Simulation summary

Ba<sub>3</sub>Fe<sub>3</sub>O<sub>8</sub> (P-3m1, no. 164) / DFT-r2SCAN / density: 5.63 g/cm³ / cohesive energy: 5.32 eV/atom / states at Fermi level: 0.51 per eV per atom
Cu2ZnTiSe4 (I-4) / DFT-r2SCAN / density: 5.26 g/cm³ / energy above competing phases: 69 meV/atom / cohesive energy: 3.72 eV/atom
BaAlF<sub>5</sub> (C2/c, no. 15) / DFT-r2SCAN / density: 4.39 g/cm³ / energy above competing phases: 44 meV/atom / cohesive energy: 5.46 eV/atom [lab value: BaAlF5 (α, orthorhombic, P212121): density = 4.53 g/cm³ (powder)]
ZnBeS<sub>2</sub> (P3m1, no. 156) / vdW-DF3-opt2 / density: 3.39 g/cm³
ScNiSi (Pnma, no. 62) / DFT-r2SCAN / density: 4.95 g/cm³ / energy above competing phases: -45 meV/atom / cohesive energy: 5.36 eV/atom / states at Fermi level: 0.43 per eV per atom
BP<sub>3</sub>N<sub>6</sub> (P-1, no. 2) / DFT-PBE / density: 3.12 g/cm³ / energy above competing phases: 48 meV/atom / cohesive energy: 5.25 eV/atom
CsTcH<sub>8</sub> (P2<sub>1</sub>, no. 4) / DFT-r2SCAN / density: 2.83 g/cm³ / energy above competing phases: 76 meV/atom / cohesive energy: 2.66 eV/atom
RbK2Au3Bi2 (R-3m) / r²SCAN+rVV10 / density: 7.91 g/cm³ / cohesive energy: 2.82 eV/atom
CuNi<sub>2</sub>Cl<sub>6</sub> (C2/m, no. 12) / r²SCAN+rVV10 / density: 3.67 g/cm³ / energy above competing phases: 20 meV/atom / cohesive energy: 3.42 eV/atom
BiPt3Se5 (P31m) / DFT-r2SCAN / density: 9.94 g/cm³ / energy above competing phases: 9 meV/atom / cohesive energy: 3.98 eV/atom / states at Fermi level: 0.22 per eV per atom
RhIrO4 (I41md) / DFT-r2SCAN / density: 9.47 g/cm³ / cohesive energy: 4.96 eV/atom / states at Fermi level: 0.508 per eV per atom
LiLaSi (P6<sub>3</sub>/mmc, no. 194) / DFT-r2SCAN / density: 4.12 g/cm³ / cohesive energy: 4.00 eV/atom / states at Fermi level: 0.121 per eV per atom
RbTlF<sub>2</sub> (Fd-3m, no. 227) / DFT-r2SCAN / density: 6.20 g/cm³ / energy above competing phases: 29 meV/atom / cohesive energy: 3.49 eV/atom
artroeite (PbAl(OH)<sub>2</sub>F<sub>3</sub>) / r²SCAN+rVV10 / density: 5.58 g/cm³ / energy above competing phases: -14 meV/atom / cohesive energy: 4.67 eV/atom [lab value: density = 5.47 g/cm³ (artroeite, single crystal, X-ray cell)]
ilmenite CdTiO<sub>3</sub> (R-3, no. 148) / DFT-r2SCAN / density: 5.86 g/cm³ / energy above competing phases: -27 meV/atom / cohesive energy: 5.39 eV/atom [lab value: density = 5.8 g/cm³ (ilmenite)]
SmAg4In (P63mc) / DFT-r2SCAN / density: 9.45 g/cm³ / states at Fermi level: 0.10 per eV per atom
BaGa2As2 (I4/mmm) / DFT-r2SCAN / density: 5.61 g/cm³ / energy above competing phases: 233 meV/atom / cohesive energy: 3.27 eV/atom / states at Fermi level: 0.30 per eV per atom [lab value: BaGa2As2 (phase not stated): density = 5.53 g/cm³ (200 K, calculated from X-ray cell)]
Cs6AsBr2Cl (P2_1/c) / r²SCAN+rVV10 / density: 3.54 g/cm³ / energy above competing phases: 100 meV/atom / cohesive energy: 2.58 eV/atom
K2PtS2 (Immm) / DFT-r2SCAN / density: 4.62 g/cm³
Co(OH)<sub>2</sub> (Fdd2, no. 43) / DFT-r2SCAN / density: 3.39 g/cm³ / cohesive energy: 4.05 eV/atom [lab value: Co(OH)2 (β, C6 type, P-3m1): density = 3.81 g/cm³]
Ca<sub>2</sub>PbI<sub>6</sub> (R-3, no. 148) / r²SCAN+rVV10 / density: 4.72 g/cm³ / energy above competing phases: -1 meV/atom / cohesive energy: 3.28 eV/atom
BeCN<sub>2</sub> (Cm, no. 8) / r²SCAN+rVV10 / density: 2.23 g/cm³ / cohesive energy: 5.84 eV/atom
BaNi<sub>5</sub>As<sub>3</sub> (Cmcm, no. 63) / DFT-r2SCAN / density: 7.83 g/cm³ / energy above competing phases: 15 meV/atom / cohesive energy: 4.31 eV/atom / states at Fermi level: 0.55 per eV per atom
Mn2O3 (C2/c) / r²SCAN+rVV10 / density: 5.19 g/cm³ / energy above competing phases: 25 meV/atom / cohesive energy: 5.19 eV/atom [lab value: Mn2O3 (Ia-3): density = 4.82 g/cm³ (specific gravity); Mn2O3 (phase not stated): cohesive energy = 4.76 eV per atom]